Calculated properties

BiFeO3 (R3c), no spin / r²SCAN / average DOS within approximately ±0.2 eV of the Fermi level 0.828 states/eV per atom